DFT results

Formula; Space group; Case; Theory; Remark; Result
RbBrF; I4/mmm; -; DFT-PBEsol; -; highest phonon frequency at q = 0 for the cell used in the calculation 296.8 cm⁻¹
Ag1 Au1 Cs2 S4 Ti1; C222; 0.5 GPa; DFT-r2SCAN; -; "frequency of the lowest Γ-point optical mode (negative values denote imaginary frequencies) 26.91 cm⁻¹; mean high-frequency relative permittivity 5.017; directionally averaged long-wavelength refractive index 2.240"
As1 Mg1 Ni2 P1; Fmm2; -; DFT-r2SCAN; -; atomic volume 14.2 A^3/atom
Bi1 Cu1 O4; Cmmm; under biaxial strain of -1% in the (001) plane; PET-OMat-S (machine-learned potential); -; atomic volume 12.2 A^3/atom
Ge1 Mg1 P2; P4̄m2; -1% uniaxial deformation along [100]; DFT-r2SCAN; -; "strain energy per atom 0.848 meV/atom; longitudinal stress in uniaxial tension (+) or compression (−) -1.198 GPa"
Cs2AuAs; Cmcm; -; DFT-HSE06; doubtful: it includes the strain energy of another functional's geometry; formation enthalpy -0.53 eV per atom
MgSc2SeSTe2; P1; on the lattice of MgIn2SeSTe2; DFT-r2SCAN; -; "mean nearest-neighbour (NN) spacing 2.558 Å; Sc-site bond length averaged over the 4 nearest neighbours 2.640 Å"
Mg4AuCu3; P4/mmm; -; PET-MAD-S 1.6 (machine-learned potential); -; "second-order elastic constant C44 62.92 GPa; Hill-averaged Poisson ratio 0.322; longitudinal acoustic velocity (polycrystalline average) 4.277 km/s; polycrystalline shear wave velocity 2.190 km/s; θ_D^el 291.2 K"